Simulation summary

The (0 1 0) facet of monoclinic Y6C2N [C2/m, #12] (d_slab = 7.1 Å) was studied in r2SCAN, where its WF equals 2.9 eV.
Within r2SCAN, the (10-10) facet of hexagonal V2Fe3Si [P63/mmc, #194] (d_slab = 4.0 Å) (remark: doubtful) is found to have a WF of 4.2 eV.
Within SCAN+rVV10, a two-dimensional structure of orthorhombic Hf3TiBi4 [Pmmn, #59] (2-layer slab) is found to have a WF of 4.6 eV.
Within HSE06, the (010) surface of Ca2AgCu2 [C2/c] (11.1 Å film) is found to have a WF of 3.1 eV.
The (001) surface of HfCo4Ge6 [I-42m] (8.5 Å film) was studied in r2SCAN, where its WF equals 5.1 eV.
Within WC, the (10-10) facet of trigonal Ru2RhAl3 [P-3m1, #164] (d_slab = 10.9 Å) is found to have a WF of 4.4 eV.
Within PBEsol, the (1 1 0) facet of tetragonal Nb5Ru3 [P4/mmm, #123] (d_slab = 6.7 Å) is found to have a WF of 4.4 eV.
The (10-10) facet of trigonal TiTa2Mo6 [P-31m, #162] (d_slab = 13.3 Å) was studied in HSE06, where its WF equals 4.6 eV.